Calculated properties

Calculations on the aqueous cleavage of the Si-B bond of SiF3-BH3⁻ (a cluster model of boron-doped silicon) by HF (3 further explicit waters, etchant at 1 mol/L, associative path) with PBE0-D3(BJ)/SMD//B3LYP-D4 (remark: this method missed its lab check; the change with temperature is unreliable) yield a base-10 logarithm of the per-bond Eyring rate in s⁻¹ at 80 °C and an etchant concentration of 1 mol L⁻¹ of -6.2.
With HSE06 on r2SCAN geometries, we obtain for an O atom (bonded to 2 In and 2 Zn; 2.85 Å from the defect) at an O vacancy holding one H (charge +1; as H on metal; the missing O was bonded to 1 In and 2 Zn; nearest metals Zn at 1.9 Å, In at 1.9 Å, Zn at 2.4 Å, In at 3.4 Å and In at 3.5 Å) in indium zinc oxide (amorphous, 2 In per 1 Zn) (remark: such values missed their lab check; a learned potential made the glass) a ¹⁷O quadrupole coupling C_Q (eQV_zz/h) of 3.98 MHz.
With r2SCAN, we obtain for an In atom (bonded to 6 O at 2.18 to 2.29 Å) in amorphous In2O3 (melt-quench model no. 5, without defects) (remark: such values missed their lab check, which had only other elements; a learned potential made the glass) a ¹¹⁵In C_Q of 174 MHz and an EFG asymmetry parameter η of 0.55.
Calculations on Hf-site Ca adjacent to O-site N in monoclinic hafnia (charge +2, spin 1/2, on the O site with 3 Hf at a mean 2.08 Å, about C1 symmetry, nucleus: O with 3 Hf at 2.05 to 2.12 Å, 2.59 Å from the atom with the most spin) with HSE06 yield a site-projected net spin of p character (PAW sphere) of 0.017 electrons.
Calculations on InAs (space group F-43m) doped with Pb to 1.1×10²¹ cm⁻³ (6.25% substitution of In) (periodic doping, neutral charge state, lattice vectors held at pristine r2SCAN+rVV10 values, SOC off) with r2SCAN (remark: not checked against measurements; the doped cell's gap is inverted; its carriers are neither clearly free nor bound) yield an energy shift of the top of the valence band on doping, with the cores of the host atoms lined up of -0.025 eV, a fraction of spectral weight preserved at the valence band edge of 99 %, a Pb-projected weight of the valence-band edge of 1.3 %, a spin splitting at the top of the valence band (E_minority − E_majority) of 0.019 eV, a CBM energy of the doped crystal relative to the pristine CBM, after alignment at the host cores of -0.228 eV and a CBM spectral weight of 89 %.
Calculations on one triplet O2 molecule in a-GeO2 (lowest-energy site in one cell, centered 3.22 Å from the nearest atom of the pristine glass, shortest O–O contact 3.14 Å) with r2SCAN+rVV10 (remark: not checked against measurements; a learned potential made the glass; the search can miss sites where the gas takes an electron or reacts) yield a gas insertion energy E_ins (w.r.t. the free gas, negative for binding) of -0.28 eV and a ZPE correction to the solution energy of 0.02 eV.
With harmonic transition-state theory on RPBE//rev-vdW-DF2, we obtain for the N2H4* → 2 NH2* reaction on the (110) facet of Mo carrying 2.3 EtCp ligands per nm² (1.75 nm² surface supercell) a log10(kf/s⁻¹) at 200 °C of 5.8, a log10(kf/s⁻¹) at 300 °C of 7.1, a log10(kf/s⁻¹) at 400 °C of 8.1 and a lg(k_rev/s⁻¹) at 300 °C, site-normalised, unit coverages of -11.7.
Calculations on the bimolecular gas-phase exchange SnCl4 + SiH(CH3)3 → SnHCl3 + SiCl(CH3)3 with ωB97X-D3(BJ) yield a ΔrS(298 K, 1 bar) of 11.2 J/(mol K) and a zero-point vibrational energy contribution to the heat of reaction of -1.6 kJ/mol.
With RPBE//r2SCAN+rVV10, we obtain for the reaction CH3Cl(g) → CH3* + Cl* (dissociative adsorption) at two neighbouring atoms of a step's edge (bare C and bare C) on stepped (0001) surface of 4H-SiC (bilayer step height), all other surface sites capped by H (surface cell area 2.62 nm²) (remark: not checked against measurements) a ΔE_rxn from the separated reactants to the product of -1.74 eV.
Calculations on thermal ALD of ZrSi2 on Si-terminated ZrSi2(021) (setting with c < a < b) by sequential exposure to ZrI4 and then Si3H8 (doses: 10 Pa for 2 s then 100 Pa for 10 s, with 5 s purges) with a mean-field microkinetic model on optB88-vdW//rev-vdW-DF2 (worse than guessing on published processes) (remark: this model missed its lab check; some by-products' volatility is assumed; self-limited growth) yield a net number of Si atoms deposited per unit area per cycle at 400 °C of 1.3 atoms/nm² and a net number of Zr atoms deposited per unit area per cycle at 400 °C of 0.63 atoms/nm².
With HSE06 on r2SCAN geometries, we obtain for interstitial Cu at the core of the 30° Shockley partial dislocation with Cd core atoms in cubic cadmium telluride (F-43m) (Burgers vector 1/6⟨112⟩, line along ⟨110⟩, glide plane (111), core structure: glide set, unreconstructed, one defect per 18.5 Å of line) (remark: not checked against measurements) a ground-state charge of the core-segregated defect with EF at the middle of the band gap of 1 e and a lowest-formation-energy charge state in the bulk crystal, EF at midgap of 1 e.
Calculations on the reaction of H3PO4 with Ti(OH)3(OTiF2(OH)) in water to give TiF2(OH)(OP(O)(OH)2) and Ti(OH)4 (undissociated solutes at 1 mol L⁻¹ in pure water, no explicit solvent molecules) with ωB97M-V/C-PCM//B3LYP-D4 (remark: checked against only a few measurements) yield a ΔG of reaction (25 °C) of 18.7 kJ/mol.